Computed values

compound  symmetry  case  theory  calculated smallest direct gap [eV]
zirconium orthogermanate  Cmmm  -1.5% uniaxial strain along [100]  mBJ  2.953
Al4PAsSb2  Amm2  -  mBJ  1.339